{"compound": "6-atom Rh cluster on α-SiO2(101) (cristobalite) with a surface F density of 4.9 nm⁻²", "system": "most stable structure located, not reacted with the substrate", "method": "GGA-PBEsol", "remark": "the same calculation in r2SCAN+rVV10 missed its lab check; rests on an intact structure that is metastable against reacting with the surface", "energy required to break up into separate 4- and 2-atom clusters on the surface [eV]": 5.04, "energy required to break up into separate 3- and 3-atom clusters on the surface [eV]": 5.51}
{"compound": "Mo_6 on TiN(111):F, with F in all sites of the next N layer", "system": "most stable structure located, not reacted with the substrate", "method": "r²SCAN+rVV10", "remark": "this method missed its lab check; a larger cell may hold a lower, longer shape; rests on an intact structure that is metastable against reacting with the surface; an idealized termination", "energy required to break up into separate 4- and 2-atom clusters on the surface [eV]": 5.19}